Computed values

RbMgCl3 [Pm-3m] (-0.5% biaxial strain in the (110) plane) was studied in PET-OMAD-S+D3(BJ) (machine-learned potential), where its energy relative to the unstrained structure equals 0.279 meV per atom and its mean in-plane stress (negative in compression) equals -0.386 GPa.

Within AM05, β-SrCN₂ [R3̄m, no. 166] (+1.8% shear, axes [112̄0] and [0001]) is found to have an energy relative to the unstrained structure of 0.079 meV per atom and a τ of 0.082 GPa.

CrB-type YGe (-3.6% [100] uniaxial strain, lateral dimensions fixed) was studied in optB88-vdW (remark: doubtful), where its energy relative to the unstrained structure equals 14.36 meV per atom.

Within PET-OMat-S (machine-learned potential), rock-salt ScS [Fm-3m] (+1.2% uniaxial strain along [110]) is found to have an energy relative to the unstrained structure of 0.607 meV per atom and a longitudinal stress in uniaxial tension (+) or compression (−) of 0.900 GPa.

SiAsS [P1̄, no. 2] (+1.2% [100] uniaxial strain) was studied in PET-MAD-S 1.6+D3(BJ) (machine-learned potential), where its energy relative to the unstrained structure equals 0.291 meV per atom and its longitudinal stress in uniaxial tension (+) or compression (−) equals 0.347 GPa.

tetragonal BaO₂ (+1.5% [001] uniaxial strain) was studied in r²SCAN, where its energy relative to the unstrained structure equals 1.386 meV per atom and its longitudinal stress in uniaxial tension (+) or compression (−) equals 1.718 GPa.

beta-PtO₂ [Pnnm, no. 58] (-4.5% [001] uniaxial strain) was studied in SG4, where its energy relative to the unstrained structure equals 23.95 meV per atom and its longitudinal stress in uniaxial tension (+) or compression (−) equals -15.19 GPa.

Within PBEsol, CdZn3Se4 [P-4m2] (-1.5% biaxial strain in the (110) plane) is found to have an energy relative to the unstrained structure of 2.369 meV per atom and a mean in-plane stress (negative in compression) of -1.082 GPa.